Simulation summary

| compound | symmetry | system | functional | remark | result |
|---|---|---|---|---|---|
| parallel bilayer of HfS2 on H-MoTe2 sliding from AbA BcA to AbA CaB stacking | - | sites labeled bottom to top, uppercase for anions and lowercase for cations, strained to the same lattice parameter | DFT (LDA) | not checked against measurements | lattice parameter a 3.511 Å |
| TaC | Fm-3m | dissolved Co, rich limits set by the pure elements or spontaneous vacancies, ignoring other compounds | PBEsol on r2SCAN geometries | the same calculation in r2SCAN missed its lab check | equilibrium activation energy for diffusion by the Ta vacancy mechanism, relative to its most stable site (Ta-rich limit) 7.80 eV; Ta-rich equilibrium activation enthalpy of diffusion via V_C, with its most stable site as the zero of energy 2.52 eV; C-rich equilibrium activation enthalpy of diffusion via V_Ta, with its most stable site as the zero of energy 7.00 eV; equilibrium activation energy for diffusion by the C vacancy mechanism, relative to its most stable site (C-rich limit) 3.43 eV |
| aqueous conversion of [Hf(O2)(OH)3(H2O)2]⁻ (distorted pentagonal bipyramidal, singlet, ligand bound by 2 O) to [Hf(O2)(OH)3(H2O)]⁻ (trigonal prismatic, singlet, ligand bound by 2 O) | - | balanced by liquid water; ligand, in any protonation state: peroxide | r2SCAN-D4/SMD//B3LYP-D4 with no outer waters | not checked against measurements | standard Gibbs energy difference (products − reactants) at 25 °C 5.0 kJ mol⁻¹ |
| Be interstitial in a-Si3N4 | - | q = +2, EF = Eg/2 above the VBM, average of the lowest-energy sites of all cells | HSE06 on r2SCAN geometries | not checked against measurements; a learned potential made the glass; the guest binds to a flaw of the glass in some cells | E_sol vs. isolated Be atom -4.26 eV |
| gaseous SeH(SiMe3)⁻ | - | doublet, in loosely held pieces, anion of: hydrido(trimethylsilyl)selenium | ωB97X-D3(BJ) | the ion is at best metastable | shortest selenium–hydrogen distance 2.210 Å; selenium–silicon distance 2.205 Å |
| substitutional Mo at a lattice site 4.5 Å below the stepped Rh(211) surface | - | - | rev-vdW-DF2 | this method missed its lab check on pure metals | substitution energy E_sub (Mo on the Rh site, elemental solid reference states) -0.85 eV |
| Si36O75H6 model of amorphous SiO2 with a 1:6 OH-to-Si ratio | - | reaction Si-OH + HCl → Si-Cl + H2O of one molecule with one Si-OH bond, attack at Si in 4-fold O coordination, leaving O attached to 1 H and 1 Si with a bond angle of 125°, at one 1.61 Å bond selected for a low-energy TS | PBE0-D3(BJ) on r2SCAN+rVV10 geometries | the glass is a bond-switching model | theoretical band gap at Γ of the host cell before the molecule is added 8.26 eV; theoretical Γ-point band gap of the supercell in the pre-reaction complex 7.74 eV; theoretical Γ-point electronic gap of the cell in the reaction's final state 8.11 eV |
| W (110), bare | - | MoOCl4 adsorbed on a full inhibitor layer of trimethoxy(propyl)silane (bound by Si(nPr)(OMe)3 → SiC5H13O2* + CH2O* + ½ H2; 2.0 per nm²), less one molecule per cell,, 1.48 nm² supercell | rev-vdW-DF2//r2SCAN+rVV10 | not checked against measurements; the reference layer relaxed to a lower form | E_ads of the molecule (negative = bound) -5.85 eV |
| β-Ga2O3 | - | nearest-neighbor H(i)–N(O) pair, lowest-energy structure taken separately for each charge | DFT-HSE06 | the pair may not be bound; not checked against measurements | change in charged-state formation energy at EF = VBM, q = +2, hydrostatic ΔV/V = -1.5% 100 meV; change in charged-state formation energy at EF = VBM, q = +2, hydrostatic ΔV/V = +1.5% -98 meV; ΔE_form (+2% biaxial strain, (001) plane, q = +2, EF at VBM) -269 meV; strain-induced shift in formation energy for charge state q = +2 with EF at the valence band maximum, uniaxial stress along [100], ε = -1% 116 meV; strain-induced shift in formation energy for charge state q = +2 with EF at the valence band maximum, uniaxial stress along [100], ε = +1% -107 meV |
| *Al(CH3)2F → *Al(CH3)2 + *F over Mo(321) | - | - | rev-vdW-DF2 | this method puts whole depositions too far uphill | reaction energy E_rxn, non-interacting separate adsorbates -0.28 eV |
| isolated neutral O–Ta atom pair | - | energetically lowest electronic state obtained | scalar-relativistic r2SCAN | - | HOMO energy at 0.5 Å -3.72 eV; HOMO energy at 0.6 Å -4.09 eV; HOMO energy at 0.7 Å -2.87 eV; HOMO energy at 0.8 Å -3.20 eV; HOMO energy at 0.9 Å -3.51 eV; HOMO energy at 1 Å -3.36 eV |
| 4H-SiC (P63mc) with P on 0.781% of the C sites (3.8×10²⁰ cm⁻³) | - | periodic array of neutral dopants, site beside 4 Si (quasi-cubic), at the undoped r2SCAN lattice, site symmetry 3m, no spin-orbit coupling | TASK on r2SCAN geometries | not checked against measurements; another form is close in energy, and other methods may prefer it | zone-folding-corrected Fermi velocity ratio vF(doped)/vF(undoped band) 0.99; unfolded-band spectral weight at kF 74 %; relative P weight in the band's Fermi-surface states 2.3 %; site-projected band weight at the Fermi surface (replaced atom, before doping) 0.4 % |